{"formula": "monoclinic Ga3AuCa2", "sg": "Cm, #8", "case": "-0.8% [001] uniaxial strain", "xc": "MACE-MPA-0 (machine-learned potential)", "remark": "without LO-TO splitting", "maximum zone-center phonon frequency (no LO-TO splitting) [cm⁻¹]": 174}